{"compound": "LaTi2Rh2(100) slab", "space_group": "I4/mmm", "system": "t_film = 4.3 Å", "method": "r2SCAN+D3(BJ)-ATM+SOC", "surface energy [J/m²]": 1.78}
{"compound": "Ti2FeIr(110) slab", "space_group": "Fm-3m", "system": "t_film = 8.5 Å", "method": "SevenNet-0 (machine-learned potential)", "surface energy [J/m²]": 1.54}
{"compound": "Mg2Au2Ag3(100) slab", "space_group": "C2/m", "system": "t_film = 4.4 Å", "method": "EAM (force field)", "surface energy [J/m²]": 0.72}
{"compound": "VSi2O6(001) slab", "space_group": "C2/c", "system": "t_film = 5.0 Å", "method": "CHGNet 0.3.0 (machine-learned potential)", "surface energy [J/m²]": 1.02}
{"compound": "Pt7Ag2(0001) slab", "space_group": "P-31m", "system": "t_film = 13.8 Å", "method": "EAM (force field)", "surface energy [J/m²]": 2.57}
{"compound": "V3WCr(001) slab", "space_group": "C2/m", "system": "t_film = 11.7 Å", "method": "DFT-PBEsol", "surface energy [J/m²]": 3.21}
{"compound": "Sc3CoIn2", "space_group": "P4/mmm", "system": "(110) surface, 6.7 Å film", "method": "vdW-DF2", "remark": "doubtful: it includes the strain energy of another functional's geometry", "surface energy [J/m²]": 1.01}
{"compound": "CsVSe2(001) slab", "space_group": "C2/c", "system": "t_film = 8.0 Å", "method": "DFT (r2SCAN)", "surface energy [J/m²]": 0.45}
{"compound": "Sc2ZnAl3", "space_group": "P63/mmc", "system": "(10-10) surface, 9.2 Å film", "method": "hybrid DFT (HSE06)", "remark": "doubtful: it includes the strain energy of another functional's geometry", "surface energy [J/m²]": 1.41}
{"compound": "Ti4N3(100) slab", "space_group": "I4/mmm", "system": "t_film = 8.4 Å", "method": "HISS", "remark": "doubtful: it includes the strain energy of another functional's geometry", "surface energy [J/m²]": 1.71}
{"compound": "Ni5Ge(100) slab", "space_group": "C2/m", "system": "t_film = 3.7 Å", "method": "DFT (r2SCAN)", "surface energy [J/m²]": 2.33}
{"compound": "BaCaCdAs2(100) slab", "space_group": "Cmc2_1", "system": "t_film = 8.8 Å", "method": "r2SCAN+rVV10", "surface energy [J/m²]": 0.99}
{"compound": "α-cristobalite germanium oxide(100) slab", "space_group": "P4_12_12", "system": "t_film = 5.0 Å", "method": "TM", "remark": "doubtful: it includes the strain energy of another functional's geometry", "surface energy [J/m²]": 0.49}
{"compound": "NbMoGe4(110) slab", "space_group": "C2/m", "system": "t_film = 9.3 Å", "method": "PET-MAD-S 1.6 (machine-learned potential)", "surface energy [J/m²]": 1.58}
{"compound": "niobium diarsenide(100) slab", "space_group": "C2/m", "system": "t_film = 8.1 Å", "method": "SCAN", "remark": "doubtful: it includes the strain energy of another functional's geometry", "surface energy [J/m²]": 1.54}
{"compound": "CrIr", "space_group": "P4/mmm", "system": "(101) surface, 6.4 Å film", "method": "DFT-PBEsol", "remark": "doubtful", "surface energy [J/m²]": 2.85}
{"compound": "Na3Ca2TaO6(001) slab", "space_group": "Fddd", "system": "t_film = 4.9 Å", "method": "optB88-vdW", "remark": "doubtful: it includes the strain energy of another functional's geometry", "surface energy [J/m²]": 1.29}
{"compound": "Ti3Ni", "space_group": "Cmcm", "system": "(001) surface, 8.2 Å film", "method": "HSE12s", "remark": "doubtful: it includes the strain energy of another functional's geometry", "surface energy [J/m²]": 2.25}
{"compound": "CaLa2As2(100) slab", "space_group": "P4/mbm", "system": "t_film = 4.0 Å", "method": "r2SCAN+D3(BJ)", "surface energy [J/m²]": 1.40}
{"compound": "Zr2VN2", "space_group": "C2/m", "system": "(001) surface, 11.0 Å film", "method": "r2SCAN+SOC", "surface energy [J/m²]": 2.35}
{"compound": "In2Ga2BAs5(100) slab", "space_group": "I-4m2", "system": "t_film = 5.9 Å", "method": "optB88-vdW", "remark": "doubtful: it includes the strain energy of another functional's geometry", "surface energy [J/m²]": 0.65}
{"compound": "CsAgCl2(100) slab", "space_group": "P4/nmm", "system": "t_film = 9.9 Å", "method": "DFT (r2SCAN)", "surface energy [J/m²]": 0.21}
{"compound": "tetragonal zircon bismuth orthovanadate(100) slab", "system": "t_film = 3.7 Å", "method": "HISS+SOC", "remark": "doubtful: it includes the strain energy of another functional's geometry", "surface energy [J/m²]": 0.32}
{"compound": "Rh3Si(101) slab", "space_group": "I4/mcm", "system": "t_film = 4.3 Å", "method": "r2SCAN+SOC", "surface energy [J/m²]": 2.11}
{"compound": "NaF3(11-20) slab", "space_group": "R-3m", "system": "t_film = 3.7 Å", "method": "vdW-DF2", "surface energy [J/m²]": 0.29}
{"compound": "BaAuGa2(001) slab", "space_group": "Cmcm", "system": "t_film = 14.4 Å", "method": "r2SCAN+SOC", "remark": "doubtful: it includes the strain energy of another functional's geometry", "surface energy [J/m²]": 0.73}
{"compound": "NiGe4(101) slab", "space_group": "P4/nbm", "system": "t_film = 7.6 Å", "method": "DFT (r2SCAN)", "remark": "doubtful", "surface energy [J/m²]": 0.53}
{"compound": "Ta2NbWC3(11-20) slab", "space_group": "R3m", "system": "t_film = 7.7 Å", "method": "vdW-DF-cx", "remark": "doubtful: it includes the strain energy of another functional's geometry", "surface energy [J/m²]": 3.77}
{"compound": "Y6BiSe5(010) slab", "space_group": "C2/m", "system": "t_film = 18.4 Å", "method": "r2SCAN+SOC", "remark": "doubtful: it includes the strain energy of another functional's geometry", "surface energy [J/m²]": 0.91}
{"compound": "La2Cu6P3(10-10) slab", "space_group": "P-62m", "system": "t_film = 12.4 Å", "method": "DFT-PBEsol", "surface energy [J/m²]": 1.03}
{"compound": "Ta2Pd(001) slab", "space_group": "Fmmm", "system": "t_film = 12.8 Å", "method": "hybrid DFT (HSE06)", "remark": "doubtful: it includes the strain energy of another functional's geometry", "surface energy [J/m²]": 3.62}
{"compound": "TaTe2Br2(010) slab", "space_group": "C2/m", "system": "t_film = 12.5 Å", "method": "DFT (r2SCAN)", "remark": "doubtful: it includes the strain energy of another functional's geometry", "surface energy [J/m²]": -0.03}